Q: What does rigid-ion Morse (force field) give for Sr3Ni2O5 (space group Immm) (+1.2% biaxial strain in the (100) plane) (remark: doubtful: it relaxed to a cell whose proportions differ from the given one's by over 8%)?
A: The strain energy per atom is 3.679 meV/atom and the direction-averaged in-plane stress σip (positive for tension) is 3.279 GPa.

Task: estimate the GGA-PBEsol result for ordered In0.75Ga0.25N (space group Pm) (+3% shear strain between [001] and [010]).
Answer: strain energy per atom 2.466 meV/atom and shearing stress 1.824 GPa